| crystal | symmetry | method | remark | result |
|---|---|---|---|---|
| tetragonal MoRuAl | I4mm | PET-MAD-S 1.6 (machine-learned potential) | - | K0 184 GPa |
| Ni5Sb | Cmmm | r2SCAN | - | ρ 9.725 g/cm^3; average distance from each atom to its closest neighbor 2.496 Å; lattice parameter a 3.676 Å; b-axis lattice constant 10.58 Å; c 3.647 Å; average distance from the Sb site to its 12 nearest neighbors 2.585 Å |
| TiNi6P4 | P-6m2 | r2SCAN-L | - | DOS near EF (about ±0.4 eV) 0.644 states/eV per atom |
| rhombohedral CrCu3TeSe3 | R3m | HISS | - | DOS near EF (about ±0.4 eV) 0.318 states/eV per atom; electron spin polarization in an energy window around EF 63.96 %; maximum local spin moment 2.911 μB; formation energy referenced to the P-43m phases of CrCu3Se4 and CrCu3Te4 0.934 meV/atom |
| cubic IrPtCuGa | F-43m | HSE06 | - | K0 230 GPa |
| tetragonal Pd2InTi | P4/mmm | MACE-MPA-0 (machine-learned potential) | without LO-TO splitting | ω_max(Γ) 191 cm-1 |
| monoclinic ordered Cd0.5Hg0.5Se | Cm | SevenNet-0+D3(BJ) (machine-learned potential) | - | volume 29 Å3/atom |
| tetragonal KAlSiO4 | I-4 | HLE17 | - | average electron effective mass 0.56 m0 |